Computed values

Calculations on Rb<sub>2</sub>MgBr<sub>2</sub>Cl<sub>2</sub> (I4/mmm) with PBEsol yield an elastic tensor component C<sub>13</sub> of 10.27 GPa, an elastic tensor component C<sub>33</sub> of 35.84 GPa, an elastic tensor component C<sub>44</sub> of 5.20 GPa, a Poisson's ratio ν<sub>H</sub> in the Hill approximation of 0.296, a longitudinal sound speed in the polycrystalline material of 3.170 km/s and a polycrystalline transverse sound velocity of 1.706 km/s.
With PBEsol, we obtain for Ni4Ag5 (I4/mmm) an elastic tensor component C<sub>13</sub> of 130.8 GPa, an elastic tensor component C<sub>33</sub> of 196.3 GPa, an elastic tensor component C<sub>44</sub> of 75.74 GPa, a largest atomic spin magnetic moment of 0.367 μ_B, a Poisson's ratio ν<sub>H</sub> in the Hill approximation of 0.347 and a longitudinal sound speed in the polycrystalline material of 4.580 km/s.
With HSE06, we obtain for Au<sub>2</sub>AgIn (I4/mmm) an elastic tensor component C<sub>13</sub> of 108.1 GPa, an elastic tensor component C<sub>33</sub> of 116.7 GPa, an elastic tensor component C<sub>44</sub> of 44.64 GPa, a Poisson's ratio ν<sub>H</sub> in the Hill approximation of 0.422, a longitudinal sound speed in the polycrystalline material of 3.077 km/s and a polycrystalline transverse sound velocity of 1.133 km/s.
Calculations on AlB2-type NbB<sub>2</sub> (P6/mmm) with rev-vdW-DF2 yield an elastic tensor component C<sub>13</sub> of 193.2 GPa, an elastic tensor component C<sub>33</sub> of 422.9 GPa, an elastic tensor component C<sub>44</sub> of 217.5 GPa, a Poisson's ratio ν<sub>H</sub> in the Hill approximation of 0.218, a longitudinal sound speed in the polycrystalline material of 9.012 km/s and a polycrystalline transverse sound velocity of 5.415 km/s.
Calculations on CoNi5In2 (I4/mmm) with r2SCAN yield an elastic tensor component C<sub>13</sub> of 167.3 GPa, an elastic tensor component C<sub>33</sub> of 197.7 GPa, an elastic tensor component C<sub>44</sub> of 106.5 GPa, a largest atomic spin magnetic moment of 1.863 μ_B, a Poisson's ratio ν<sub>H</sub> in the Hill approximation of 0.364 and a longitudinal sound speed in the polycrystalline material of 4.741 km/s.
Calculations on HfCd (P4/nmm) with r2SCAN yield an elastic tensor component C<sub>13</sub> of 64.71 GPa, an elastic tensor component C<sub>33</sub> of 116.6 GPa, an elastic tensor component C<sub>44</sub> of 54.72 GPa, a Poisson's ratio ν<sub>H</sub> in the Hill approximation of 0.303, a longitudinal sound speed in the polycrystalline material of 3.526 km/s and a polycrystalline transverse sound velocity of 1.873 km/s.
With r2SCAN, we obtain for Zn3Al2O6 (R3m) an elastic tensor component C<sub>13</sub> of 119.2 GPa, an elastic tensor component C<sub>33</sub> of 343.0 GPa, an elastic tensor component C<sub>44</sub> of 50.86 GPa, a Poisson's ratio ν<sub>H</sub> in the Hill approximation of 0.359, a longitudinal sound speed in the polycrystalline material of 7.239 km/s and a polycrystalline transverse sound velocity of 3.398 km/s.
Calculations on TiNiGe (P-6m2) with r2SCAN yield an elastic tensor component C<sub>13</sub> of 106.7 GPa, an elastic tensor component C<sub>33</sub> of 206.6 GPa, an elastic tensor component C<sub>44</sub> of 81.82 GPa, a Poisson's ratio ν<sub>H</sub> in the Hill approximation of 0.289, a longitudinal sound speed in the polycrystalline material of 6.171 km/s and a polycrystalline transverse sound velocity of 3.362 km/s.
With rVV10, we obtain for HfVS<sub>2</sub>Se<sub>2</sub> (P-3m1) an elastic tensor component C<sub>13</sub> of 12.56 GPa, an elastic tensor component C<sub>33</sub> of 45.14 GPa, an elastic tensor component C<sub>44</sub> of 12.14 GPa, a largest atomic spin magnetic moment of 1.182 μ_B and a Poisson's ratio ν<sub>H</sub> in the Hill approximation of 0.246.
Calculations on SrSn<sub>2</sub>Te<sub>3</sub> (P-3m1) with rVV10+SOC yield an elastic tensor component C<sub>13</sub> of 29.55 GPa, an elastic tensor component C<sub>33</sub> of 58.06 GPa, an elastic tensor component C<sub>44</sub> of 35.05 GPa, a Poisson's ratio ν<sub>H</sub> in the Hill approximation of 0.254, a longitudinal sound speed in the polycrystalline material of 3.510 km/s and a polycrystalline transverse sound velocity of 2.015 km/s.
Calculations on HfNi<sub>7</sub> (P-6m2) with PBEsol yield an elastic tensor component C<sub>13</sub> of 143.6 GPa, an elastic tensor component C<sub>33</sub> of 358.2 GPa, an elastic tensor component C<sub>44</sub> of 63.74 GPa, a largest atomic spin magnetic moment of 0.329 μ_B, a Poisson's ratio ν<sub>H</sub> in the Hill approximation of 0.345 and a longitudinal sound speed in the polycrystalline material of 5.343 km/s.
Calculations on CsKGe<sub>2</sub>As<sub>2</sub> (P3m1) with r2SCAN yield an elastic tensor component C<sub>13</sub> of 18.88 GPa, an elastic tensor component C<sub>33</sub> of 59.79 GPa, an elastic tensor component C<sub>44</sub> of 21.98 GPa, a Poisson's ratio ν<sub>H</sub> in the Hill approximation of 0.238, a longitudinal sound speed in the polycrystalline material of 3.781 km/s and a polycrystalline transverse sound velocity of 2.216 km/s.
With r2SCAN, we obtain for stannite Cu<sub>2</sub>CdSiTe<sub>4</sub> (I-42m) an elastic tensor component C<sub>13</sub> of 46.40 GPa, an elastic tensor component C<sub>33</sub> of 70.62 GPa, an elastic tensor component C<sub>44</sub> of 33.17 GPa, a Poisson's ratio ν<sub>H</sub> in the Hill approximation of 0.315, a longitudinal sound speed in the polycrystalline material of 3.931 km/s and a polycrystalline transverse sound velocity of 2.044 km/s.
Calculations on Mn<sub>4</sub>Co<sub>3</sub>Pd (P4/mmm) with r2SCAN yield an elastic tensor component C<sub>13</sub> of 129.8 GPa, an elastic tensor component C<sub>33</sub> of 266.9 GPa, an elastic tensor component C<sub>44</sub> of 112.1 GPa, a largest atomic spin magnetic moment of 3.681 μ_B, a μ<sub>orb</sub> of the most magnetic element of 0.007 μ_B and a Poisson's ratio ν<sub>H</sub> in the Hill approximation of 0.274.
With r2SCAN, we obtain for CoPtCu3Al3 (P4mm) an elastic tensor component C<sub>13</sub> of 149.8 GPa, an elastic tensor component C<sub>33</sub> of 204.0 GPa, an elastic tensor component C<sub>44</sub> of 122.7 GPa, a largest atomic spin magnetic moment of 0.864 μ_B and a Poisson's ratio ν<sub>H</sub> in the Hill approximation of 0.327.
Calculations on Ca<sub>2</sub>SbH (P4/nmm) with r2SCAN yield an elastic tensor component C<sub>13</sub> of 16.35 GPa, an elastic tensor component C<sub>33</sub> of 119.4 GPa, an elastic tensor component C<sub>44</sub> of 26.16 GPa, a Poisson's ratio ν<sub>H</sub> in the Hill approximation of 0.201, a longitudinal sound speed in the polycrystalline material of 4.944 km/s and a polycrystalline transverse sound velocity of 3.025 km/s.